formula & space group & theory & result \\
\hline
AgIn & P6/mmm & MS1 & V/N 22.4 Å^3/atom \\
BaSbS$_{2}$F & P2$_{1}$/c & evGW0@r2SCAN & theoretical band gap 3.26 eV \\